Q: What does r²SCAN on HSE06 geometries give for a F_C center in cubic diamond (carbon) (charge -1, spin 1, about C3v symmetry, nucleus: C with 4 C at 1.48 to 1.56 Å, 1.48 Å from the atom with the most spin, mean of 6 alike) (remark: in a test radical the isotropic part was over 25% off the all-electron value)?
A: The isotropic ¹³C hyperfine coupling a is -10.2 MHz and the axial ¹³C hyperfine coupling b (A∥ = a + 2b) is 0.70 MHz.